First-principles data

## VMnCsCl6 (space group No. 149)
DFT (PBEsol) results
elastic constant C13: 12.08 GPa
elastic constant C33: 24.37 GPa
elastic constant C44: 6.50 GPa
largest spin moment on one atom: 4.352 μB
Poisson's ratio (Hill average): 0.318
longitudinal speed of sound in a polycrystal: 3.246 km/s

## RhNaS2 (space group No. 164)
MACE-MPA-0 (machine-learned potential) results
remark: without LO-TO splitting
top optical phonon: 293 cm-1

## GaIn7P5As3 (space group No. 156), neutral missing P atom (v_P) (site 3 of 5), 48-atom cell, from the pure elements
DFT-LDA results
remark: doubtful: it includes the strain energy of another functional's geometry
defect formation energy: 2.64 eV

## CdMg2CaTe4 (space group No. 139)
rMS-RPBEl results
volume: 29.2 Å³/atom

## LaCuCoP2 (space group I-4m2), (100) surface, 5.9 Å film
DFT (PBEsol) results
net moment: 0.09 μB/atom

## Ni2La2GeSi (space group No. 99), As-for-Si substitution (As_Si), 1 in 4
rev-vdW-DF2 results
density of states within about 0.4 eV of the Fermi level: 0.833 states/eV per atom

## MgV2O6 (space group C2/m), Br substituting for O (2-fold site), 1 in 36
DFT (PBEsol) results
remark: doubtful: this method may have relaxed the cell to another structure than the given one
lattice constant a: 10.02 Å
lattice constant c: 6.966 Å
mean distance from the doped site to its nearest neighbour: 2.338 Å
change in volume per atom: 1.227 %

## Mg2Hg4Se5S (space group P1)
r2SCAN meta-GGA results
volume: 27.8 Å³/atom

## Fe12B5Si (space group Immm), neutral Fe vacancy (3-fold site), 36-atom cell, from the pure elements
SevenNet-l3i5 (machine-learned potential) results
defect formation energy: 1.72 eV

## Ba3TaSn2O9 (space group P2/m), neutral Ba vacancy (site 1 of 2), 30-atom cell
optB88-vdW results
density of states within about 0.4 eV of the Fermi level: 0.006 states/eV per atom

## NiIrCr (space group No. 11), (010) face, 6.2 Å film
TM results
density of states within about 0.2 eV of the Fermi level: 1.223 states/eV per atom

## InSc2Y2N5 (space group No. 5)
MACE-MPA-0 (machine-learned potential) results
energy of formation: -1.39 eV/atom